First-principles data

Mo(110) with adsorbed CH$_{3}$CCCCH$_{2}$; rev-vdW-DF2 (remark: this method missed its lab check); formation energy relative to CH$_{4}$(g) and H$_{2}$(g): 3.52 eV
Hf(cyclo[CCHCHCHCH]) adsorbed on Hf/N-terminated HfN(100); optB88-vdW//rev-vdW-DF2 (remark: the same calculation in rev-vdW-DF2 missed its lab check; the program warned about an electronic state); energy of formation from Hf(s), CH$_{4}$(g) and H$_{2}$(g): 5.34 eV
Ir(cyclo[CCHCHCHCH]) adsorbed on Si-terminated IrSi(011) (axes b < a < c); rev-vdW-DF2 (remark: this method missed its lab check); energy of formation from Ir(s), CH$_{4}$(g) and H$_{2}$(g): 5.60 eV
V_O defect in the interface region of a-ZrO$_{2}$ on a-Al$_{2}$O$_{3}$, 3.0 Å from interface 1 in a-Al$_{2}$O$_{3}$, coordinated by 3 Al, E$_{F}$ at the a-ZrO$_{2}$ VBM, chemical potential referenced to O$_{2}$ molecules; r2SCAN (remark: one site in one model; not converged with the cell's size; a lower structure may be missing; not checked against measurements); defect formation energy in charge state +2: -0.52 eV
N on O's site in amorphous InGaZnO4 of low density (5.53 g/cm³), at an O site originally bonded to Ga at 1.88 Å, Zn at 1.96 Å, Zn at 2.03 Å, Zn at 2.12 Å, Fermi level at the conduction band minimum, against ½N2 and ½O2; HISS (remark: a learned potential made the glass; not checked against measurements, and a related check on crystals missed; one site in one model); formation energy in charge state -1: 3.29 eV
COOH adsorbed on Ru(0001) precovered with 1.3 (EtCp) per nm², 1.59 nm² cell; optB88-vdW//rev-vdW-DF2 (remark: the same calculation in rev-vdW-DF2 missed its lab check on clean surfaces); energy of formation from H$_{2}$O(g), CH$_{4}$(g) and H$_{2}$(g): 0.80 eV
CH adsorbed on the Ir(111) surface precovered with 3.9 × 10^14 C atoms/cm², slab cell with a surface area of 1.03 nm²; r²SCAN+rVV10//rev-vdW-DF2 (remark: the same calculation in rev-vdW-DF2 missed its lab check on clean surfaces; the search may have missed a lower arrangement of the layer); formation energy relative to CH$_{4}$(g) and H$_{2}$(g): 0.93 eV; change in adsorption energy relative to the clean surface (positive = weaker binding): 0.52 eV
W(110) with adsorbed W(CH$_{2}$); r²SCAN+rVV10//rev-vdW-DF2 (remark: the same calculation in rev-vdW-DF2 missed its lab check); energy of formation from W(s), CH$_{4}$(g) and H$_{2}$(g): 1.74 eV
BC on MnP-type RhSi(011), Si-terminated, in the b < a < c axis setting; rev-vdW-DF2 (remark: this method missed its lab check); energy of formation from BH$_{3}$(g), CH$_{4}$(g) and H$_{2}$(g): 1.94 eV
TiH(CH$_{3}$)Cl$_{2}$* on γ-TiAl(110) with Al termination; optB88-vdW//rev-vdW-DF2 (remark: the same calculation in rev-vdW-DF2 missed its lab check); formation energy w.r.t. Ti(s) + CH$_{4}$(g) + HCl(g) + H$_{2}$(g): -4.25 eV
near-interface H interstitial in Si$_{4}$O$_{5}$N$_{2}$/Si(001), 0.9 Å into the Si from interface 1, bonded to 1 N at charge +1, bonded to 1 Si at charge -1, Fermi level at the VBM of Si, against H2 molecules; r2SCAN (remark: one site in one model; not checked against measurements); defect formation energy in charge state -1: 1.50 eV
an N vacancy near the interface of pseudomorphic Al0.25Ga0.75N on GaN(0001), 4.1 Å into the Al0.25Ga0.75N from interface 2, the N face, (000-1), of GaN against Al0.25Ga0.75N, at a site bonded to 1 Al + 3 Ga, Fermi level at the VBM of GaN, against N2 molecules; HISS (remark: one site in one model; not checked against measurements); defect formation energy in charge state +3: -0.13 eV; defect formation energy in charge state +2: 0.73 eV; defect formation energy in charge state +1: 1.54 eV; defect formation energy in charge state 0: 5.12 eV; defect formation energy in charge state -1: 8.89 eV
an O vacancy holding one H in amorphous In-Sn-Zn oxide (In:Sn:Zn = 3:1:2), mean over sites, Fermi level at the conduction band minimum, against ½O2 and ½H2; r2SCAN (remark: a learned potential made the glass; not checked against measurements); formation energy in charge state +1: 2.62 eV
Co(CO)$_{3}$ on Si-terminated CoSi$_{2}$(111) with 16.1 preadsorbed Si atoms per nm², slab cell with a surface area of 1.12 nm²; optB88-vdW//rev-vdW-DF2 (remark: the same calculation in rev-vdW-DF2 missed its lab check on clean surfaces); formation energy w.r.t. Co(s) + CH$_{4}$(g) + H$_{2}$O(g) + H$_{2}$(g): 4.88 eV
SiClN(C(CH$_{3}$)(NCH(CH$_{3}$)$_{2}$))(CH(CH$_{3}$)$_{2}$) adsorbed on the Si-terminated NiSi$_{2}$(111) surface; r²SCAN+rVV10//rev-vdW-DF2 (remark: the same calculation in rev-vdW-DF2 missed its lab check); E$_{form}$ relative to CH$_{4}$, NH$_{3}$, SiH$_{4}$, HCl and H$_{2}$ gases: 5.23 eV
one excess H2O in molecular or dissociated (2 OH) form in a-InGaZnO (In/Ga/Zn = 1/3/2), at a site beside a void where it rests at charge 0 as two hydroxyls, with O bonded to Zn at 1.94 Å, In at 2.14 Å, Zn at 2.39 Å, and O bonded to Zn at 2.04 Å, In at 2.18 Å, In at 2.42 Å, Fermi level at the conduction band minimum, against water vapour; r2SCAN (remark: a learned potential made the glass; not checked against measurements, and a related check on crystals missed; without dispersion; one site in one model); formation energy in charge state 0: -1.06 eV